Co4HfZrSiGe3 (space group Amm2); GGA-PBE; electronic DOS in a window of about ±0.4 eV centered on the Fermi energy 0.693 states/eV per atom; energy relative to the composition-weighted average of Co4HfZrSi4 and Co4HfZrGe4 in their Cmmm forms 1.237 meV/atom
hexagonal YNi5 (space group P6/mmm); GGA-PBE; electronic DOS in a window of about ±0.4 eV centered on the Fermi energy 1.103 states/eV per atom; spin polarisation in the vicinity of the Fermi level -38.25 %; maximum local spin moment 0.374 μB